optB88-vdW//rev-vdW-DF2 run on elementary step Zn(C₂H₅)F* + * → ZnF* + C₂H₅* on Ir(111) (remark: the same calculation in rev-vdW-DF2 missed its lab check) finished: transition-state energy relative to the adsorbed reactant = 0.35 eV, E_TS − E(gas-phase reactant) = -1.04 eV